{"compound": "Ru-site Pt in amorphous Ru₃₇Ta₃₇N₂₆", "system": "averaged over the different sites", "method": "DFT-r2SCAN", "remark": "a learned potential made the glass", "Bader charge of Pt [e]": -0.97, "Bader volume of Pt [Å³]": 18.8, "magnetic moment of Pt [μB]": 0, "distance from Pt to its nearest atom [Å]": 2.34}
{"compound": "an extra Pt atom in amorphous Ta75Si25", "system": "relaxed from the largest voids, mean over sites", "method": "DFT-r2SCAN", "remark": "a learned potential made the glass", "Bader charge of Pt (at rest) [e]": -1.88, "Bader volume of Pt (at rest) [Å³]": 20.8, "magnetic moment of Pt (at rest) [μB]": 0, "distance from Pt to its nearest atom (at rest) [Å]": 2.42}
{"compound": "OsAl", "space_group": "No. 221", "system": "Pt substitutional on Al", "method": "DFT-r2SCAN", "Bader charge of Pt [e]": -0.50, "magnetic moment of Pt [μB]": 0, "relaxation volume [Å³]": 3.5, "shortest Pt-Os distance [Å]": 2.62, "shortest Pt-Al distance [Å]": 3.00}
{"compound": "Ti₂CN", "space_group": "No. 141", "system": "Pt substitutional on Ti, ordered phase of the alloy", "method": "DFT-r2SCAN", "Bader charge of Pt [e]": 0.68, "magnetic moment of Pt [μB]": 0, "relaxation volume [Å³]": 2.7, "shortest Pt-C distance [Å]": 2.10, "shortest Pt-N distance [Å]": 2.15}